Simulation summary

r2SCAN with HSE06 band edges run on GeSi₃ [P4̄m2], substitutional Pt impurity at the Si site, ordered alloy, 1c site with 4 Si nearest neighbors at an average distance of 2.36 Å (remark: a charge may not be stable; this method missed its lab check) finished: highest thermodynamically stable charge state = 2 e
DD-RSH-CAM run on m-ZrO₂, substitutional P impurity at the Zr site (remark: this method missed its lab check) finished: highest thermodynamically stable charge state = 1 e, lower end of the stable charge-state range = -1 e
r2SCAN with HSE06 band edges run on ZnInGaO₄ [R3m], substitutional Pb impurity at the Ga site (remark: a further charge may be stable; this method missed its lab check) finished: highest thermodynamically stable charge state = 1 e, lower end of the stable charge-state range = 0.00 e
DD-RSH-CAM run on wurtzite InN, O in an interstitial position (remark: a charge may not be stable; a lower state may be missing; a further charge may be stable; this method missed its lab check) finished: highest thermodynamically stable charge state = 2 e
DD-RSH-CAM run on HfZrO₄ [P1̄], substitutional Ta impurity at the Hf site, atomically ordered alloy (remark: this method missed its lab check) finished: highest thermodynamically stable charge state = 1 e
r2SCAN with HSE06 band edges run on Si₂ON₂ [Cmc2₁], substitutional Ag impurity at the Si site finished: highest thermodynamically stable charge state = 1 e, lower end of the stable charge-state range = -3 e
r2SCAN with HSE06 band edges run on zinc-blende AlP, substitutional Be impurity at the Al site (remark: this method missed its lab check) finished: highest thermodynamically stable charge state = 0.00 e, lower end of the stable charge-state range = -1 e
r2SCAN with HSE06 band edges run on YAG (Y3Al5O12) [Ia-3d], W on Y's site finished: highest thermodynamically stable charge state = 3 e
r2SCAN with HSE06 band edges run on Dy₂O₃ [Ia3̄], Si in an interstitial position (remark: a further charge may be stable; a lower state may be missing) finished: highest thermodynamically stable charge state = 4 e, lower end of the stable charge-state range = 0.00 e
HSE06 run on vacancy of Mo in free-standing monolayer MoSSe (Janus 2H) (remark: a charge is only barely stable) finished: q_max (stable charge states) = 1 e, lowest accessible stable charge state q = -2 e
HSE06 run on monoclinic As2Se3 [P21/c], interstitial H (remark: a lower state may be missing) finished: highest thermodynamically stable charge state = 1 e, lower end of the stable charge-state range = -1 e
DD-RSH-CAM run on α-As2Te3 [C2/m], Zn on As's site, on the 4i site with 6 Te neighbours at a mean 2.88 Å (remark: this method missed its lab check) finished: highest thermodynamically stable charge state = 0.00 e, lower end of the stable charge-state range = -1 e
HSE06 run on rutile SnO₂ [P4₂/mnm], K in an interstitial position (remark: a lower state may be missing; this method missed its lab check) finished: highest thermodynamically stable charge state = 1 e, lower end of the stable charge-state range = 0.00 e
HSE06 run on tetragonal BaTiO₃ [P4mm], substitutional Ga impurity at the Ba site (remark: the perfect host is probably unstable at 0 K; this method missed its lab check) finished: highest thermodynamically stable charge state = 1 e, lower end of the stable charge-state range = -1 e
HSE06 run on cubic SrTiO₃, substitutional Mo impurity at the Ti site finished: highest thermodynamically stable charge state = 2 e, lower end of the stable charge-state range = -1 e
r2SCAN+rVV10 with HSE06 band edges run on 2H-WS₂ [P6₃/mmc], Ag in an interstitial position (remark: a lower state may be missing) finished: highest thermodynamically stable charge state = 1 e, lower end of the stable charge-state range = 0.00 e